At the B3LYP-D4/C-PCM level, intermediate 1 in the scission of the Ga-As bond of GaAs (cluster model Ga(OH)2(H2O)-AsH2) by HF in an aqueous medium (6 further explicit waters, etchant at 1 mol/L, a path on which the metal first binds the new group; at this point: with the bond whole and a new group other than water on the metal) shows a gallium–arsenic separation along the bond to the leaving group of 2.421 angstrom, a new Ga–F bond length of 1.863 angstrom and an angle between the newly formed bond and the leaving-group bond of 114 °.

At the B3LYP-D4/C-PCM level, the third activated complex of the reaction in which HF splits the gallium–arsenic bond of Ga(OH)2(H2O)-AsH2 (a cluster mimicking GaAs) in aqueous solution (no further explicit waters, etchant at 1 mol/L, a path on which the metal first binds the new group; at this point: Ga-As breaks) (remark: the vibrations don't confirm a saddle) shows a gallium–arsenic separation along the bond to the leaving group of 3.472 angstrom and a magnitude of the imaginary vibrational frequency of 20 cm⁻¹.